- Sn₃Ge₃SeS₃Te₂ (space group Cm): DFT (PBEsol) density 5.721 g/cm³, mean distance to the nearest neighbour 2.677 Å, lattice constant a 17.84 Å, lattice constant b 4.063 Å, lattice constant c 8.214 Å, β of the conventional cell 101.7 °